Computed values

| Crystal | Space group | Functional | Result |
|---|---|---|---|
| ZnAu2Cu | I4/mmm | r²SCAN | NN Au–Zn separation 2.69 angstrom; NN Cu–Au separation 2.69 angstrom |
| BaAgCu2F8 | I-4 | r²SCAN | NN Cu–F separation 1.79 angstrom; NN Ag–F separation 2.35 angstrom; NN Ba–F separation 2.73 angstrom |